Calculated properties

(010)-oriented BaSiN₂ surface (Cmce); r2SCAN; VBM depth below vacuum 1.66 eV
(110)-oriented ordered CdPbAs₁.₅P₀.₅ surface (C2); r²SCAN+rVV10; surface energy σ 0.57 J m-2
TlNbSe₂ (P6̄m2); r2SCAN; net magnetization 0.00 μ_B/atom
Ag2MgSiSe4 (I-4); r²SCAN+rVV10; mass per unit volume 4.90 g cm⁻³; decomposition energy (negative if stable) 32 meV atom⁻¹; E_coh per atom 3.56 eV per atom